First-principles data

clean W(110), HfCl4 adsorbed on a full inhibitor layer of thiophene (bound by thiophene → C4H4S*; 2.7 per nm²), 1.48 nm² surface unit cell
functional: transition-state theory on optB88-vdW//r2SCAN+rVV10
remark: not checked against measurements; with estimated vibrations
Arrhenius desorption activation energy of the intact molecule at 250 °C: 0.79 eV
common logarithm of k_des in s⁻¹ for the molecularly adsorbed species leaving intact at 150 °C: 8.9
common logarithm of k_des in s⁻¹ for the molecularly adsorbed species leaving intact at 250 °C: 10.7
common logarithm of k_des in s⁻¹ for the molecularly adsorbed species leaving intact at 350 °C: 11.9

amorphous SiO₂ structure of typical density obtained via bond-switching moves, one N2 molecule, energetically preferred site in one glass model, centered 2.82 Å from the nearest atom of the unperturbed network, closest approach N–O at 2.89 Å, guest at rest
functional: r2SCAN+rVV10
remark: the glass is a bond-switching model
net charge of the molecule from Bader analysis: -0.01 e
intramolecular bond length: 1.111 Å
maximum displacement d_max of any glass atom: 0.09 Å
strain energy E_strain of the host glass: 0.02 eV

S in place of one Al atom 4.9 Å below the Al/Sc-terminated Al3Sc(111) surface
functional: rev-vdW-DF2
z(S) − z(top atoms of clean surface): -4.94 Å
Δr(S) relative to the lattice site: 0.06 Å
d_min(S–Sc): 2.64 Å
d_min(S–Al): 2.98 Å
atoms-in-molecules (AIM) charge of sulfur: -1.33 e
maximal displacement magnitude among host atoms: 0.28 Å

c-indium(III) oxide, Pt interstitial defect
functional: r2SCAN with HSE06 band edges
remark: a lower state may be missing; an unsure finite-size correction; a charge may not be stable
ZPL for capture of a valence-band hole (initial charge state +3): 1.31 eV
relaxation energy for hole capture in charge state +3: 1.18 eV
mean energy of the phonons coupled to hole capture by a centre of charge +3: 38 meV
lower limit of the Huang-Rhys parameter for hole capture at q = +3: 31.4
classical barrier ΔEb for non-radiative hole capture in the +3 charge state: 0.00 eV

clean Co(0001), reaction Hf(NMe2)4 → Hf(NMe2)3* + NMe2* (Hf(NMe2)4 = tetrakis(dimethylamido)hafnium) at a full inhibitor layer of aniline (bound by aniline → C6H6N* + ½ H2; 2.0 per nm²), less one molecule per cell,, 1.47 nm² surface unit cell
functional: r2SCAN+rVV10
remark: not checked against measurements; from a constrained structure, not a true saddle; the top may be a constrained point on the way into the layer
ΔE‡ relative to the separated reactants: -1.22 eV

amorphous oxide of In and Zn in the atomic ratio 1:1, Zn atom (bonded to 4 O at 1.91 to 2.10 Å), pristine structure from quench run 4
functional: DFT (r2SCAN)
remark: such values missed their lab check; a learned potential made the glass
⁶⁷Zn NQCC (C_Q): 27.2 MHz
asymmetry parameter η of the electric field gradient tensor: 0.31

a-Al₂O₃ (7.2 OH/nm²), reaction O-H* + MoO2Cl2 → O-MoO2Cl* + HCl at a full inhibitor layer of (diethylamino)trimethylsilane (bound by SiMe3(NEt2) + H* → SiC3H9* + C4H11N; 2.7 per nm²), 1.11 nm² surface unit cell, gas-phase pressure of 10 Pa
functional: transition-state theory on r2SCAN+rVV10
remark: not checked against measurements; one patch of a glass that a learned potential made; the slab has a lower form; with estimated vibrations
kB T² d ln k/dT for the reaction from the adsorbed state at 400 °C: 0.71 eV
log10(ν / s⁻¹) of the reaction out of the adsorbed state at 400 °C: 13.2
log10 of the rate constant from the adsorbed state in s⁻¹ at 400 °C: 7.9
base-10 logarithm of the reverse rate coefficient in s⁻¹ at 400 °C: 9.2
log10 of the reactive uptake coefficient at 400 °C: -6.0

isolated neutral Te–Bi diatomic system, head-on impact, CM-frame energies, lowest electronic state obtained
functional: scalar-relativistic LDA
remark: not checked against measurements; lacks spin-orbit coupling, which matters here
classical turning point at 1 eV: 2.049 Å
classical turning point at 3 eV: 1.978 Å
classical turning point at 10 eV: 1.821 Å
classical turning point at 30 eV: 1.598 Å
classical turning point at 100 eV: 1.309 Å

aqueous cleavage of the Si-Br bond of Si(SiH3)3-Br (a cluster model of silicon after a halogen's etch) by HO2⁻ (keeping its O-O bond), associative attack at 1 molar etchant, with 3 more water molecules included explicitly
functional: LC-ωPBE-D3(BJ)/SMD//B3LYP-D4
remark: this method missed its lab check; the change with temperature is unreliable; rough, as its top isn't a saddle
base-10 logarithm of the per-bond Eyring rate in s⁻¹ at 80 °C and an etchant concentration of 1 mol L⁻¹: 6.3

La/Al co-substituted Sr₂TiO₄ (Ruddlesden-Popper phase, 1 La replacing Sr and 1 Al replacing Ti in 4 f.u.), lowest arrangement found, stress-free, space group Pmm2, the ideal Ruddlesden-Popper cell's axes a ≤ b
functional: DFT-LDA
remark: the same calculation in PBEsol on the r2SCAN+rVV10 structure missed its lab check
optical relative permittivity parallel to a: 4.90
clamped-ion permittivity along the b axis: 4.90
optical permittivity ε∞ along c: 4.72

gaseous Ru(allyl)I(CO), name: (allyl)(carbonyl)iodoruthenium
functional: ωB97M-V//ωB97X-D3(BJ)
weight of Ru-centered 4d orbitals in the relaxed anion's excess-electron orbital: 77 %
weight of I-centered 5p orbitals in the relaxed anion's excess-electron orbital: 11 %
weight of C-centered 2p orbitals in the relaxed anion's excess-electron orbital: 7 %
rms radius of the added electron's orbital at the anion equilibrium geometry: 1.6 Å

Pca2₁ ZrO₂ with La on 12.5% and Nb on 12.5% of the cation sites, zero external stress, random alloy modelled by one Zr₂₄La₄Nb₄O₆₄ SQS
functional: r2SCAN+rVV10
remark: the polar phase is strongly distorted
ECN of La: 7.2
average bond length lav of La: 2.401 Å
ECN of Zr: 6.3
average bond length lav of Zr: 2.140 Å
ECN of Nb: 5.3
average bond length lav of Nb: 1.972 Å